Within vdW-DF2, intermetallic AuAg2Sn4 (space group C2/m) (under biaxial strain of -1.5% in the (001) plane) is found to have a calculated band gap of 0.00 eV.
Within GGA-PBEsol, intermetallic Ir2AgRu4 (space group Imm2) is found to have a volume of 14.0 Å³/atom.
Within GGA-PBEsol, BaCoF6 (barium cobalt fluoride) (space group R-3m) (remark: doubtful) is found to have an energy of formation of -2.58 eV/atom.
Within DFT-LDA, intermetallic Ti8Ir3Cu5 (space group P4mm) (keeping the Ti8Co3Cu5 lattice) is found to have a calculated band gap of 0.00 eV.
Within GGA-PBEsol, Sc2Rh4PbAl (space group P4/mmm) is found to have a lowest optical phonon at the zone centre (negative if imaginary) of 108.8 cm⁻¹.
Within HSE, β-Ge3N4 (space group P63/m) (+3.6% shear strain between [1-100] and [11-20]) is found to have a calculated smallest direct gap of 3.805 eV, an energy relative to the unstrained cell of 4.032 meV/atom and a shear stress of 2.920 GPa.
Ti2CrCoPt2Al2 (space group F222) was studied in PET-OMat-S (machine-learned potential), where its bulk modulus equals 168 GPa.
Within DFT-LDA, intermetallic Mn3Pt12Cu (space group P4/mmm) is found to have a density of states within about 0.4 eV of the Fermi level of 0.925 states/eV per atom, a spin polarisation near the Fermi level of 20.92 % and a largest spin moment on one atom of 3.796 μB.
Au2GeSe3 (space group Cc) was studied in PET-OMAD-S (machine-learned potential), where its energy of formation equals -0.06 eV/atom.
C7H4Cl2O (space group P21) (-1.5% biaxial strain in the (001) plane) was studied in HISS, where its calculated smallest direct gap equals 4.197 eV.
NbVBr6 (niobium vanadium bromide) (space group Fm-3m) (under an applied pressure of 1 GPa) was studied in r²SCAN, where its density of states within about 0.2 eV of the Fermi level equals 0.526 states/eV per atom, its spin polarisation near the Fermi level equals -97.93 % and its largest spin moment on one atom equals 2.552 μB.
intermetallic Fe4Ni5 (space group I4/mmm) was studied in MACE-MPA-0 (machine-learned potential) (remark: doubtful: the cell is unstable against strain in DFT), where its shear modulus (Hill average) equals 77.75 GPa, its Young's modulus (Hill average) equals 204.0 GPa, its elastic constant C11 equals 302.1 GPa, its elastic constant C12 equals 85.13 GPa, its elastic constant C13 equals 154.7 GPa and its elastic constant C33 equals 235.4 GPa.